Simulation summary

compound; space group; system; method; remark; result
CaNi5; Cmcm; -; DFT (r2SCAN); -; mean atomic volume 14.4 Å³ per atom
Zr6Pd16Al7; Fm-3m; interstitial C; DFT (r2SCAN); -; "binding energy of an extra carbon atom to the host lattice 1.56 eV; relaxation volume of one C interstitial -0.9 Å³; change in total magnetic moment of the cell on adding one C atom 0.00 μB"
NaSiB3; R-3m; -; hybrid DFT (HSE06); -; calculated band gap 3.40 eV
Sr2BiTaO6; P21/c, No. 14; Be incorporated on the Bi sublattice; the study of a defect (r2SCAN, against HSE06's band edges); -; E_f(defect) at EF = (EV + EC)/2 for the most favorable chemical potentials -0.01 eV
Cu2CdO4; I41/a, No. 88; -; hybrid DFT (HSE06); -; "calculated min. direct gap 1.76 eV; bandgap calculated with spin–orbit coupling (SOC) 1.76 eV"
hexagonal HoGaO3; P63cm, No. 185; -; hybrid DFT (HSE06); 4f levels left out; calculated min. direct gap 4.77 eV
Tl2MoO4; C2; -; DFT (r2SCAN); -; "G-modulus 10 GPa; Young's modulus E 27 GPa"
Zr2Al3Si; P63/mmc, No. 194; -; DFT (r2SCAN); -; magnetization M 0.00 μ_B/atom
AlZr3Si2Te3; Pmmn, No. 59; -; r2SCAN+rVV10; -; incompressibility 74 GPa
ThNbB4; Cmmm; -; DFT (r2SCAN); -; magnetization M 0.00 μ_B/atom
Ta3Co2Ni4; I4/mmm, No. 139; -; DFT (r2SCAN); -; incompressibility 222 GPa
Ta3P; I-42m, No. 121; -; r2SCAN+rVV10; -; incompressibility 237 GPa